Simulation summary

Calculations on the reaction Si-O + CH3OH → Si-OCH3 + H-O of one molecule with one Si-O bond in amorphous carbon-doped silicon oxide (SiCOH) with a methyl/Si molar ratio of two thirds (represented by Si27C18O45H54) (at one 1.62 Å bond picked as typical, with the attacked Si bonded to 4 O, and the leaving O to 2 Si at an angle of 139° to the bond) with rev-vdW-DF2 on r2SCAN+rVV10 geometries (remark: the same calculation in r2SCAN+rVV10 missed its lab check on reaction energies; the glass is a bond-switching model) yield an overall reaction energy from the free gas molecule and guest-free glass to the product (negative if downhill) of 0.18 eV.
With HSE06 ΔSCF on r2SCAN+rVV10 geometries, we obtain for a Ga atom (bonded to 3 C, and to O of the surface) of intact adsorbed GaMe3 on (0001) surface of α-quartz (SiO2) with 9.7 geminal silanol groups per nm² (coverage 0.70 per nm²) (remark: its lab check passed, but had no case like this; its calibration, in a metal, may not carry over) a Ga 2p3/2 binding energy (referenced to the vacuum level of the adsorbate-free surface, calibrated to one measured line) of 1122.00 eV.
Calculations on orthorhombic CaPdIn2 (#63) (r2SCAN structure, axes a < c < b) with r2SCAN yield a ballistic conductance per unit area across the (111) plane of 0.482 ×10¹⁵ S/m².
Calculations on polar orthorhombic (Pca21) HfO2 with Sr on 3.12% of the cation sites and compensating vacancies on 1.56% of the O sites ((111) film at -3% biaxial strain, one quasi-random Hf31SrO63 cell, single domain, axis 1 the long one and 3 along the polarization as counted from fluorite) with PBEsol (remark: not checked against measurements) yield a piezoelectric strain coefficient d33,f of a clamped thin film, normal to the film plane of -4.47 pm/V.
Calculations on a free-standing (0001) film of 6 cation layers cut from wurtzite (P63mc) GaN (2×2 cell, with 3 × (F⁻ added on the positive face and H⁺ added on the negative face) per 35 Å² cell) with r2SCAN+rVV10 (remark: not checked against measurements; sensitive to the arrangement of H; the k-mesh can miss a band edge) yield an ionization energy I at the face with positive polarization charge of 7.60 eV, an ionization potential of the negatively polarized surface of 4.23 eV, an electron affinity (positive polarization face) of 5.28 eV, an electron affinity (EA) on the face with negative polarisation charge of 1.92 eV and a calculated bandgap (counting any surface states) of 2.32 eV.
Calculations on the reaction Rh(cod)(Cp)* + O* → Rh(cod)* + cyclo[CH(O)CHCHCHCH]* on Rh(111) precovered with 7.6 O per nm² (1.57 nm² cell, cod: 1,5-cyclooctadiene) with optB88-vdW//rev-vdW-DF2 (remark: the same calculation in rev-vdW-DF2 missed its lab check on clean surfaces' barriers; the layer rearranges into a higher form than its reference, and a lower one may exist; the barrier may be too high, as the path starts above the reactants' lowest state; the search may have missed a lower arrangement of the layer; the barrier may be too low, as DFT didn't follow the whole path; the path may rise further; only an estimate, as no saddle converged) yield an activation barrier from reactants adsorbed at infinite separation of 1.89 eV.
Calculations on an O atom (bonded to N, and to Ru of the surface) of intact adsorbed N2O on bare Ru(0001) (coverage 0.99 per nm²) with r2SCAN+rVV10 (remark: at best metastable, as a reacted form is lower) yield an O–N bond length of 1.37 Å, a distance from adsorbate O to the bonded surface Ru atom of 2.06 Å and a height z (z = 0 at the top heavy atom of the adsorbate-free surface) of 2.0 Å.
Calculations on GeH4 adsorbed on amorphous HfO2 with 6.7 OH per nm² (1.19 nm² cell, gas at 10 Pa) with transition-state theory on r2SCAN+rVV10 (remark: not checked against measurements; one patch of a glass that a learned potential made) yield a log10(equilibrium coverage) of the molecularly adsorbed species at 250 °C, as a fraction of sites and with reactions neglected of -6.7.
With HSE06, we obtain for a Co dopant on a Ga site in monoclinic indium gallium zinc oxide (InGaZnO4) (#10) (with its cations ordered, in its lowest form at each charge) (remark: the supercell may bias an open shell's anisotropy; not checked against measurements) a lowest eigenvalue of the elastic dipole tensor in charge state 0 (positive for lattice expansion) of -0.5 eV, a median of the three elastic dipole tensor eigenvalues for the defect with charge 0 (positive when the crystal tends to expand) of 0.2 eV and a largest eigenvalue of the defect force-dipole tensor at charge 0 (positive when the defect expands the lattice) of 0.9 eV.
Calculations on P21/c HfO2 co-doped with 3.12% Y and 3.12% Sc on the cation sublattice, charge-compensated by vacancies on 1.56% of O sites (stress-free, one quasi-random Hf30YScO63 cell) with PBEsol (remark: not checked against measurements) yield a calculated bandgap (counting any defect levels) of 3.66 eV.
With scalar-relativistic CCSD(T), we obtain for an isolated system of one neutral krypton atom and one neutral palladium atom (lowest electronic state found, head-on collision, by centre-of-mass energy) (remark: not checked against measurements) a closest-approach distance at 1000 eV of 0.658 Å and a closest-approach distance at 3000 eV of 0.468 Å.
With PBE0-D3(BJ), we obtain for gaseous BaH2 a R(Ba-H), central atom-ligand of 2.257 Å, an IAO charge on the central Ba of 1.60 e and an atoms-in-molecules (AIM) charge of the central Ba atom of 1.44 e.
Calculations on the reaction MoCp2H2 → MoH(C5H5)2* + H* (MoCp2H2 = bis(cyclopentadienyl)dihydridomolybdenum) at a full inhibitor layer of (dimethylamino)trimethylsilane (bound by SiMe3(NMe2) → SiC5H14N* + ½ H2; 2.0 per nm²) on bare tungsten(110) (1.48 nm² cell) with r2SCAN+rVV10 (remark: not checked against measurements; the inhibitors move aside, over an unknown barrier; the top may be a constrained point on the way into the layer) yield an E_TS relative to the separated reactants of 0.39 eV and a TS energy on the inhibited surface relative to that on the uninhibited surface, each at its best site of 5.45 eV.
Calculations on the gas-phase dissociative electron attachment e⁻ + Al(SiMe3)Cl2 → AlCl2⁻ + SiMe3 with PBE0-D3(BJ)//ωB97X-D3(BJ) (remark: not checked against measurements) yield a 0 K thermochemical limit for the reaction of 0.76 eV.
Calculations on aluminum interstitial at the 90-degree Si-core basal-plane Shockley partial in hexagonal carborundum (SiC) (#186) (4H polytype, Burgers vector 1/3⟨1-100⟩, line along ⟨11-20⟩, glide plane (0001), core structure: glide set, with the double-period reconstruction, one defect per 12.3 Å of line) with HSE06 on r2SCAN geometries (remark: the same calculation in r2SCAN missed its lab check in Si) yield a dislocation binding energy for a Fermi level 0.6 eV above the valence band maximum, positive if attractive of 0.98 eV and a dislocation binding energy for a Fermi level 2.91 eV above the valence band maximum, positive if attractive of 4.28 eV.
Calculations on a Zn atom (bonded to 4 O at 1.92 to 2.06 Å) in non-crystalline In–Ga–Zn oxide with [In]:[Ga]:[Zn] = 1:1:4 (defect-free, quenched sample 4) with HSE06 on r2SCAN geometries (remark: such values missed their lab check; a learned potential made the glass) yield a ⁶⁷Zn quadrupole coupling constant (C_Q) of -20.4 MHz.
With HSE06 on r2SCAN geometries, we obtain for an O atom (bonded to 1 In and 3 Zn at 1.92 to 2.27 Å) in non-crystalline In–Ga–Zn oxide with [In]:[Ga]:[Zn] = 2:1:3 (defect-free, quenched sample 1) (remark: such values missed their lab check; a learned potential made the glass) a C_Q(¹⁷O) of -1.58 MHz.
Calculations on a C dopant on an Al site in α-aluminum trifluoride (#167) with DD-RSH-CAM yield a C–F nearest-neighbour bond length for charge -2 of 1.22 Å, a displacement of C from the lattice site in charge state -2 of 1.65 Å, a C–F nearest-neighbour bond length for charge -3 of 1.32 Å and a displacement of C from the lattice site in charge state -3 of 1.84 Å.
Calculations on a Si dangling bond (backed by two Si and one O) with P in place of the Si near the interface of La-doped HfO2/SiO2 on Si(001) (0.4 Å into the Si from interface 4, the lower (001) face of Si against SiO2) with HSE06 (remark: one site in one model) yield a M_tot (spin) for charge state 0 of 0.00 μ_B, a P–O bond length, the shortest bond of the P atom, in charge state 0 of 1.65 Å and an intrinsic atomic orbital (IAO) partial charge of P in charge state 0 of 0.36 e.
With LAK on r2SCAN geometries, we obtain for an O atom (neighbours Ga at 1.83 Å (which has 3 O), Zn at 2.03 Å (5 O), In at 2.20 Å (6 O), In at 2.64 Å (6 O); 2.82 Å from the defect) at an O vacancy (charge +1; the missing O was bonded to 2 In, 1 Ga and 1 Zn; nearest metals Ga at 1.9 Å, In at 2.4 Å, In at 2.5 Å, Zn at 2.5 Å and In at 3.6 Å) in amorphous In-Ga-Zn oxide (In:Ga:Zn = 3:1:1) (remark: a learned potential made the glass; it may ionize in a larger cell; this form is never the stable one in HSE06) a site-projected s spin magnetisation (PAW sphere) of 0.006 electrons and a p component of the local spin magnetization in the PAW sphere of 0.041 electrons.
Calculations on O on As's site in cubic BAs (F-43m) (charge +1, O relaxed off the site, no free-carrier scattering) with HSE06 (partly with r2SCAN force constants) + T-matrix and Boltzmann transport (remark: the same calculation in r2SCAN missed its lab check on dopants that give free carriers; from a small supercell, whose images affect the defect strongly) yield a defect concentration for a 10% reduction in lattice thermal conductivity at 300 K of 2.7e+17 cm^-3 and a defect concentration for a 50% reduction in lattice thermal conductivity at 300 K of 2.7e+18 cm^-3.
Calculations on a freestanding ZrO2 membrane with (010) faces and 6 cation layers, derived from the antipolar orthorhombic Pbca polymorph (indexed on a 10.1 × 5.3 × 5.1 Å cell, at -3% biaxial strain, bare) with r2SCAN+rVV10 (remark: not checked against measurements; the k-mesh can miss a band edge) yield a VBM depth below the mean vacuum level of the two faces of 7.86 eV, an E_vac − E_CBM averaged over both faces of 3.71 eV and a calculated bandgap (counting any surface states) of 4.15 eV.
With CCSD(T)//ωB97X-D3(BJ), we obtain for the gas-phase dissociative electron attachment e⁻ + CrO3 → CrO2 + O⁻ (remark: not checked against measurements; some of this molecule's thresholds have a large triples correction) a 0 K thermochemical limit for the reaction of 3.49 eV.
With scalar-relativistic r2SCAN, we obtain for an isolated system of one neutral gallium atom and one neutral tantalum atom (lowest electronic state found, the interaction energy over the bare nuclei's repulsion) (remark: not checked against measurements) a screening function at an interatomic distance of 0.8 Å of 0.0110 and a screening function at an interatomic distance of 0.9 Å of 0.00745.
Calculations on a C atom (bonded to 3 H and C; one of 3 alike) of gaseous triethylaluminium (AlEt3) (isolated molecule) with r2SCAN ΔSCF on r2SCAN+rVV10 geometries (remark: its lab check passed, but lacked some of these elements) yield a C 1s binding energy (referenced to the vacuum level, calibrated to one measured line) of 290.35 eV, an E_B(C 1s) − E_B(C 1s of C bonded to 4 H in gas-phase CH4) of -0.49 eV, an initial-state contribution to the C 1s core-level shift relative to C bonded to 4 H in gas-phase CH4 of 0.18 eV and a final-state contribution to the C 1s core-level shift relative to C bonded to 4 H in gas-phase CH4 of -0.67 eV.
With rev-vdW-DF2//r2SCAN+rVV10, we obtain for the reaction Zr(NMe2)4 → Zr(NMe2)3* + NMe2* (Zr(NMe2)4 = tetrakis(dimethylamido)zirconium) at a full inhibitor layer of acetylacetone (enol) (bound by Hacac → C5H7O2* + ½ H2; 2.7 per nm²) on bare copper(111) (1.48 nm² cell) (remark: not checked against measurements; a higher saddle may lie on the way; from a constrained structure, not a true saddle; the inhibitors move aside, over an unknown barrier) an E_TS relative to the separated reactants of 0.45 eV, an activation barrier from the adsorbed state of 1.06 eV and a TS energy on the inhibited surface relative to that on the uninhibited surface, each at its best site of 1.31 eV.
With DD-PBE0 on HSE06 geometries, we obtain for a N self-interstitial in c-boron nitride (charge +1, spin 1, about D2d symmetry, nucleus: B with 4 N at 1.49 to 1.57 Å, 1.49 Å from the atom with the most spin, mean of 4 alike) a ¹¹B isotropic HFCC of 8.65 MHz, a dipolar hyperfine coupling T of ¹¹B (A∥ = a_iso + 2T) of 4.40 MHz, a ¹¹B nuclear quadrupole coupling eQV_zz/h of 1.12 MHz and an atomic spin population (Voronoi partitioning) of 0.032 electrons.
With rev-vdW-DF2, we obtain for solid Ga(iPr-amd)2Cl (molecular crystal, space group C2/c, 2 formula units per primitive cell) a density of 1.338 g/cc and a length of the crystallographic unique axis of 12.719 Å.
With PBEsol, we obtain for zinc blende AlN with Mg on 12.5% of the cation sites and Sn on 12.5% of the cation sites (stress-free, one quasi-random Al36Mg6Sn6N48 cell) (remark: not checked against measurements) an a-axis length of 4.483 Å.
Calculations on the gas-phase reaction Sn(iPr)(NMe2)3 + NH3 → Sn(iPr)(NH2)(NMe2)2 + HNMe2 with ωB97M(2)//PBE0-D3(BJ) (remark: not checked against measurements; the barrier from the reactants' complex may be much higher) yield a one-step activation enthalpy at 298 K relative to the separated reactants of 49.4 kJ mol⁻¹.
With ωB97M-V//ωB97X-D3(BJ), we obtain for gaseous GeMeI2 (name: diiodo(methyl)germanium) an I 5p character of the added electron's orbital in the geometry-optimised anion of 35 %, a Ge 4p character of the added electron's orbital in the geometry-optimised anion of 31 %, a Ge 4s character of the added electron's orbital in the geometry-optimised anion of 20 %, a C 2p character of the added electron's orbital in the geometry-optimised anion of 9 % and an rms radius of the added electron's orbital at the anion equilibrium geometry of 2.3 Å.
With PBE0-D3(BJ)/SMD//B3LYP-D4 with no outer waters, we obtain for the aqueous equilibrium [MoO3(OH)]⁻ + HF ⇌ [MoO3F(H2O)]⁻ (remark: not checked against measurements, and ωB97M-V/SMD's mean absolute error on binding constants is 8.1 log units) a log10(K_eq) at T = 25 °C of 2.2.